DFT results

Within MACE-MPA-0+D3(BJ) (machine-learned potential), NbTaLiCsO6 (R3m) is found to have an E_form of -2.58 eV/atom.
Within MACE-MPA-0 (machine-learned potential), CSi3 (C2) is found to have an E_form of 0.43 eV/atom.
Within PBEsol, AlGa5N5P (Cm) is found to have an E_form of -0.67 eV/atom.
TlZnLuC2 (P-4m2) was studied in SevenNet-0 (machine-learned potential), where its E_form equals 0.70 eV/atom.